PbHg$_2$ZnTe$_4$ (space group P1) by MACE-MPA-0 (machine-learned potential) => formation enthalpy -0.2 eV/atom
CdCTe$_2$ (space group R3m) by PET-OMAD-S (machine-learned potential) (remark: doubtful: it includes the strain energy of another functional's geometry) => formation enthalpy 0.8 eV/atom
CsCl-type LiAg (space group Pm-3m) by SevenNet-l3i5 (machine-learned potential) => formation enthalpy -0.2 eV/atom
NbSn3Te8 (space group P-6m2) by DFT (PBE) (remark: doubtful: it includes the strain energy of another functional's geometry) => formation enthalpy 0.0 eV/atom
SbAlP$_2$ (space group R3m) by revPBE+D3 (remark: doubtful: it includes the strain energy of another functional's geometry) => formation enthalpy -0.1 eV/atom
Fe$_3$RuPtNi (space group P4mm) by DFT (PBEsol) (remark: not the ground state) => formation enthalpy 0.1 eV/atom
Ba$_2$CoGa$_3$ (space group Fmmm) by DFT (PBE) => formation enthalpy -0.2 eV/atom
Gd$_2$Ni$_3$Ga$_2$ (space group Pmma) by PBE+U => formation enthalpy -0.5 eV/atom
MnFePd$_3$Ni$_3$ (space group P$\bar{4}$m2) by DFT (PBEsol) => formation enthalpy -0.1 eV/atom
Li$_5$AgO$_2$S (space group P4/mmm) by DFT (PBEsol) => formation enthalpy -1.4 eV/atom
Hg2SSe (space group Cm) by r2SCAN meta-GGA (remark: doubtful) => formation enthalpy -0.2 eV/atom
In$_2$GaPSb$_2$ (space group Imm2) by DFT (PBE) => formation enthalpy -0.1 eV/atom
HgSbSe$_2$ (space group R$\bar{3}$m) by SevenNet-0 (machine-learned potential) => formation enthalpy -0.1 eV/atom
BiSb$_3$Se$_3$Te$_3$ (space group R3m) by MACE-MPA-0+D3(BJ) (machine-learned potential) => formation enthalpy -0.3 eV/atom
SrMg$_2$SnH$_8$ (space group P$\bar{3}$m1) by PET-OMat-S (machine-learned potential) => formation enthalpy 0.1 eV/atom
SnSi$_9$ (space group R3m) by PET-MAD-S 1.6 (machine-learned potential) => formation enthalpy 0.1 eV/atom
Cr$_3$NiO$_6$ (space group R3) by DFT (PBE) (remark: not the ground state) => formation enthalpy -1.7 eV/atom
LuScMn$_4$O$_8$ (space group C2/m) by r2SCAN meta-GGA (remark: not the ground state; doubtful: it includes the strain energy of another functional's geometry) => formation enthalpy -2.6 eV/atom
LiAgIn$_2$ (space group F$\bar{4}$3m) by revPBE => formation enthalpy -0.1 eV/atom
InGaAlP$_3$ (space group Cc) by DFT (PBE) => formation enthalpy -0.4 eV/atom
SrCaSTe (space group R3m) by MACE-MPA-0 (machine-learned potential) => formation enthalpy -1.9 eV/atom
Hf2PtNiSn2 (space group R3m) by DFT (PBE) => formation enthalpy -0.8 eV/atom
Mg5ZnSe6 (space group Cmmm) by r2SCAN meta-GGA => formation enthalpy -1.3 eV/atom
HfZrVSe$_6$, nanosheet by MACE-MPA-0 (machine-learned potential) => formation enthalpy -1.1 eV/atom